formula; symmetry; system; method; result
(010)-oriented ordered Mg0.25Cd0.75O surface; Amm2, no. 38; 4.3 Å film; GGA-PBEsol; specific surface energy 2.1 J/m²
Hf2SnSiO8; I-4m2, no. 119; -; GGA-PBEsol; "length of lattice vector a 6.703 Å; c-axis lattice parameter 6.365 Å"